According to r2SCAN, Cu<sub>2</sub>SiSe<sub>3</sub> (space group Cc) (remark: without LO-TO splitting) has a top optical phonon of 429 cm-1.
At the HSE06 + SOC level, holes in cubic Ag2O (space group Pn-3m) shows a Seebeck coefficient at 600 K (doping 1e+18 per cm³) of 579 μV/K, a Seebeck coefficient at 600 K (doping 1e+19 per cm³) of 384 μV/K, a Seebeck coefficient at 600 K (doping 1e+20 per cm³) of 214 μV/K and a Seebeck coefficient at 600 K (doping 1e+21 per cm³) of 121 μV/K.
At the r2SCAN level, Cu<sub>2</sub>MnGeSe<sub>4</sub> (space group Pmn2<sub>1</sub>) (for T = 300 K) shows a lattice thermal conductivity of 3.7 W/(m K), an isotopically pure lattice thermal conductivity of 3.7 W/(m K), a lattice thermal conductivity in 100 nm grains of 1.9 W/(m K), a lattice thermal diffusivity of 2.1 mm²/s, an isochoric heat capacity of 1.76 MJ/(m³ K) and a heat capacity weighted anharmonic linewidth percent of frequency of 2.6.
At the r2SCAN+U level, Ba2MnTiO6 (space group R-3m) shows a mean phonon frequency (Ba) of 109 cm-1, a mean phonon frequency (Mn) of 326 cm-1, a mean phonon frequency (Ti) of 310 cm-1 and a mean phonon frequency (O) of 403 cm-1.
At the r2SCAN level, AgScHfS<sub>4</sub> (space group Imma) (for T = 600 K) shows a lattice thermal conductivity (a) of 1.5 W/(m K), a lattice thermal conductivity (b) of 1.4 W/(m K) and a lattice thermal conductivity (c) of 1.2 W/(m K).
According to r2SCAN, K<sub>2</sub>Cu<sub>3</sub>P<sub>4</sub>O<sub>12</sub>F<sub>4</sub> (space group P2<sub>1</sub>/c) has a rms displacement at 298 K (F, a) of 0.126 Å, a rms displacement at 298 K (F, b) of 0.145 Å and a rms displacement at 298 K (F, c) of 0.114 Å.
According to r2SCAN, Cs<sub>3</sub>AlGe<sub>2</sub>O<sub>7</sub> (space group C2/c) (for T = 300 K) has a lattice thermal conductivity of 1.0 W/(m K), an isotopically pure lattice thermal conductivity of 1.0 W/(m K), a lattice thermal conductivity in 100 nm grains of 0.88 W/(m K), a lattice thermal diffusivity of 0.62 mm²/s, an isochoric heat capacity of 1.63 MJ/(m³ K) and a heat capacity weighted anharmonic linewidth percent of frequency of 4.1.
At the r2SCAN level, MnAu<sub>2</sub>Zn (space group Fm-3m) shows a net moment of 1.07 μB/atom. When MnAu2Zn (B2, Pm-3m) is measured, the saturation moment per atom is 1.15 μB.
At the r2SCAN level, the Ge(3d) photoemission peak of ordered Sn<sub>0.125</sub>Ge<sub>0.875</sub>Te (space group R3m) (reference: germanium, in space group 227) shows a binding energy from the valence band top of 29.94 eV, a binding energy shift of 0.58 eV, an initial state part of the shift of 0.64 eV and a screening part of the shift of -0.06 eV.
At the r2SCAN+U level, InMoF<sub>6</sub> (space group R-3) shows an energy above hull of 2 meV/atom and a density of 4.68 g/cm³.
According to r2SCAN, lead hydroxide bromide (space group Pnma) has a highest polar longitudinal frequency of 3739 cm-1.
At the r2SCAN level, Li5Pt2H9 (space group I4/mcm) shows a mean phonon frequency (Li) of 276 cm-1, a mean phonon frequency (Pt) of 98 cm-1 and a mean phonon frequency (H) of 1070 cm-1.